Simulation summary

We ran r2SCAN+rVV10 with HSE06 band edges on Si in an interstitial position in Al4 As1 Sb3 [P-43m] (alloy with ordered site occupancies) (remark: a lower state may be missing; spin-orbit coupling matters here, and is left out) and found that its trap level E<sub>t</sub> − E<sub>v</sub> (0/+2) is 1.02 eV and its trap depth E<sub>c</sub> − E<sub>t</sub> (0/+2) is 0.41 eV. We ran r²SCAN on Si on C's site next to a vacancy of C in 4H-SiC [P63mc] (on the hexagonal site of C and the quasi-cubic site of C, net spin 1 μB at charge +1 and 0 μB at charge 0, in a metastable form at charge +1) (remark: this method missed its lab check) and found that its trap level E<sub>t</sub> − E<sub>v</sub> (0/+1) is 0.98 eV and its donor ionization energy (0/+1) is 1.63 eV.